Simulation summary

AM05 predicts that orthorhombic Nb2WVSe8 [Cmmm, No. 65] has a total magnetic moment per atom of 0.1 μB per atom.

DFT (r2SCAN) gives tetragonal LaCr2Si2 [I4/mmm, No. 139] ([110] axis strained uniaxially by -1.6%) a total magnetic moment per atom of 0.0 μB per atom.

vdW-DF-cx predicts that orthorhombic MnSn6 [Cmcm, No. 63] has a total magnetic moment per atom of 0.5 μB per atom.

LAK predicts that orthorhombic Os2Fe4GaSn [Amm2, No. 38] ((010) plane strained biaxially by -2.4%) has a total magnetic moment per atom of 1.6 μB per atom.

PBEsol+SOC gives tetragonal VMn2Ge [P4/mmm, No. 123] (using the VMn2Si cell parameters) a total magnetic moment per atom of 0.2 μB per atom.

DFT-PBEsol gives tetragonal SmMn2Sn2 [I4/mmm, No. 139] a total magnetic moment per atom of 1.2 μB per atom.

DFT-PBEsol gives MnNiSi [P63/mmc] a total magnetic moment per atom of 0.8 μB per atom. As measured, MnNiSi (phase not stated) has a saturation moment per atom of 0.837 μB (4.2 K, at 21.6 kOe).

DFT-PBEsol gives MoCrSb4 [Cm] (+1.2% biaxial strain in the (001) plane) a total magnetic moment per atom of 0.0 μB per atom.

WC predicts that tetragonal MnReIr8 [P4/m, No. 83] (↑↑ spin arrangement) has a total magnetic moment per atom of 0.2 μB per atom.

DFT-PBEsol gives CrPt2Cd [P4/mmm] (-2.4% uniaxial strain along [110]) a total magnetic moment per atom of 0.0 μB per atom.

DFT-PBEsol gives Fe5Co4Pt [P4/mmm] a total magnetic moment per atom of 2.1 μB per atom.

DFT-PBEsol gives hexagonal Mn3Se4 [P6_3/m, No. 176] a total magnetic moment per atom of 1.2 μB per atom.

rev-vdW-DF2 gives hexagonal FeI3 (iron(III) iodide) [P6_3/mcm, No. 193] (using the RuI3 cell parameters) a total magnetic moment per atom of 0.3 μB per atom.

hybrid DFT (HSE06) gives monoclinic Co6Ga2Al [C2/m, No. 12] a total magnetic moment per atom of 1.1 μB per atom.

DFT (r2SCAN) gives PbCrS2 [P4/nmm] a total magnetic moment per atom of 1.0 μB per atom.

DFT-PBEsol predicts that CrMoN2 [P4/mmm] has a total magnetic moment per atom of 0.5 μB per atom.